Computed values

phonons at Γ and the response to a field (r2SCAN+rVV10) run on Al2BeN4Si (Pc, monoclinic), temperature: 900, bands: hse06, carriers: holes, doping: 19 finished: static relative permittivity supplied to AMSET = 8.5, effective polar optical phonon energy = 117 meV